{"compound": "a-In–Ga–Zn–O with cation ratio In:Ga:Zn = 10:1:1", "system": "O atom (bonded to 3 In and 1 Zn; 3.50 Å from the defect) at interstitial H (charge -1; as a hydroxyl; nearest metals In at 2.6 Å, In at 2.6 Å, In at 2.8 Å, In at 2.9 Å and Zn at 2.9 Å)", "method": "r2SCAN", "remark": "such values missed their lab check; a learned potential made the glass; metals trap two of the electrons, and in HSE06 such forms are almost never as stable as charge +1; includes a lasting rearrangement of the glass", "electric quadrupole coupling constant C_Q of the O-17 nucleus [MHz]": 4.03, "EFG asymmetry parameter η": 0.55}
{"compound": "amorphous ternary oxide containing gallium and zinc in a mole ratio of 1 to 5", "system": "O atom (bonded to 4 Zn at 1.94 to 1.99 Å), undefected host, quenched structure no. 7", "method": "r2SCAN", "remark": "such values missed their lab check; a learned potential made the glass", "electric quadrupole coupling constant C_Q of the O-17 nucleus [MHz]": 2.11, "EFG asymmetry parameter η": 0.65}
{"compound": "amorphous ternary oxide containing gallium and zinc in a mole ratio of 5 to 1", "system": "O atom (bonded to 2 Ga and 1 Zn; 3.59 Å from the defect) at interstitial H (charge +1; as a hydroxyl; nearest metals Ga at 2.5 Å, Ga at 2.5 Å, Ga at 2.8 Å, Zn at 3.1 Å and Zn at 3.3 Å)", "method": "HSE06 on r²SCAN geometries", "remark": "such values missed their lab check; a learned potential made the glass", "electric quadrupole coupling constant C_Q of the O-17 nucleus [MHz]": 5.90}
{"compound": "amorphous In-Zn oxide (In:Zn = 1:3)", "system": "O atom (bonded to 3 In and 1 Zn; 3.08 Å from the defect) at an O vacancy holding two H (charge 0; as two H on metals; the missing O was bonded to 3 In and 1 Zn; nearest metals In at 1.7 Å, Zn at 2.3 Å, In at 2.4 Å, In at 2.7 Å and In at 3.6 Å)", "method": "HSE06 on r²SCAN geometries", "remark": "such values missed their lab check; a learned potential made the glass", "electric quadrupole coupling constant C_Q of the O-17 nucleus [MHz]": -1.95}
{"compound": "a-In–Ga–Zn–O with cation ratio In:Ga:Zn = 3:2:1", "system": "O atom (bonded to 2 In and 1 Ga; 3.99 Å from the defect) at interstitial H (charge +1; as a hydroxyl; nearest metals Ga at 2.4 Å, In at 2.6 Å, Ga at 2.7 Å, Ga at 2.7 Å and In at 3.2 Å)", "method": "HSE06 on r²SCAN geometries", "remark": "such values missed their lab check; a learned potential made the glass; the sign means little, as η is near 1", "electric quadrupole coupling constant C_Q of the O-17 nucleus [MHz]": 5.41}
{"compound": "a-In–Ga–Zn–O with cation ratio In:Ga:Zn = 3:1:1", "system": "O atom (bonded to 2 In, 1 Ga and 1 Zn at 1.93 to 2.34 Å), undefected host, quenched structure no. 7", "method": "HSE06 on r²SCAN geometries", "remark": "such values missed their lab check; a learned potential made the glass", "electric quadrupole coupling constant C_Q of the O-17 nucleus [MHz]": 2.48}
{"compound": "amorphous In-Ga-Zn oxide (In:Ga:Zn = 5:1:6)", "system": "O atom (bonded to 2 In and 2 Zn; 3.27 Å from the defect) at interstitial H (charge -1; as a hydroxyl; nearest metals Zn at 2.6 Å, In at 2.7 Å, Ga at 2.8 Å, Zn at 2.8 Å and In at 2.8 Å)", "method": "r2SCAN", "remark": "such values missed their lab check; a learned potential made the glass; it may ionize in a larger cell; metals trap two of the electrons, and in HSE06 such forms are almost never as stable as charge +1", "electric quadrupole coupling constant C_Q of the O-17 nucleus [MHz]": 2.67, "EFG asymmetry parameter η": 0.42}
{"compound": "amorphous In-Ga-Zn oxide (In:Ga:Zn = 2:1:3)", "system": "O atom (bonded to 1 In, 1 Ga and 1 Zn; 2.69 Å from the defect) at interstitial H (charge -1; as H on metal; nearest metals Zn at 1.7 Å, Zn at 1.9 Å, Zn at 2.5 Å, Zn at 2.8 Å and Zn at 3.1 Å)", "method": "r2SCAN", "remark": "such values missed their lab check; a learned potential made the glass; usually not the lowest form at this charge; includes a lasting rearrangement of the glass", "electric quadrupole coupling constant C_Q of the O-17 nucleus [MHz]": 4.32, "EFG asymmetry parameter η": 0.89}
{"compound": "amorphous InGaZnO4 quenched at 3 K/ps", "system": "O atom (bonded to 1 In, 1 Ga and 1 Zn; 2.82 Å from the defect) at an O vacancy holding one H (charge -1; as H on metal; the missing O was bonded to 1 In, 1 Ga and 1 Zn; nearest metals Zn at 1.7 Å, In at 2.0 Å, Ga at 2.6 Å, Ga at 3.4 Å and Ga at 3.6 Å)", "method": "HSE06 on r²SCAN geometries", "remark": "such values missed their lab check; a learned potential made the glass; metals trap two of the electrons, and in HSE06 such forms are almost never as stable as charge +1", "electric quadrupole coupling constant C_Q of the O-17 nucleus [MHz]": 4.06}
{"compound": "amorphous ternary oxide containing indium and gallium in a mole ratio of 1 to 5", "system": "O atom (bonded to 3 Ga; 3.60 Å from the defect) at an O vacancy holding two H (charge 0; as two H on metals; the missing O was bonded to 1 In and 2 Ga; nearest metals Ga at 2.0 Å, In at 2.0 Å, Ga at 2.4 Å, Ga at 3.0 Å and Ga at 3.2 Å)", "method": "r2SCAN", "remark": "such values missed their lab check; a learned potential made the glass", "electric quadrupole coupling constant C_Q of the O-17 nucleus [MHz]": 5.55, "EFG asymmetry parameter η": 0.65}
{"compound": "a-In–Ga–Zn–O with cation ratio In:Ga:Zn = 2:3:1", "system": "O atom (bonded to 2 In and 1 Ga; to 2 In and 2 Ga without the defect; 3.11 Å from the defect) at interstitial H (charge +1; as a hydroxyl; nearest metals Ga at 2.6 Å, Zn at 2.6 Å, In at 2.7 Å, In at 2.7 Å and In at 2.7 Å)", "method": "LAK on r²SCAN geometries", "remark": "such values missed their lab check; a learned potential made the glass; the structure isn't a minimum in HSE06; includes a lasting rearrangement of the glass", "electric quadrupole coupling constant C_Q of the O-17 nucleus [MHz]": 5.03}
{"compound": "amorphous ternary oxide containing indium and gallium in a mole ratio of 2 to 1", "system": "O atom (bonded to 3 In and 1 Ga; 3.82 Å from the defect) at an O vacancy (charge 0; the missing O was bonded to 3 In; nearest metals In at 1.7 Å, In at 2.0 Å, In at 2.2 Å, In at 3.2 Å and In at 3.3 Å)", "method": "r2SCAN", "remark": "such values missed their lab check; a learned potential made the glass", "electric quadrupole coupling constant C_Q of the O-17 nucleus [MHz]": 1.90, "EFG asymmetry parameter η": 0.75}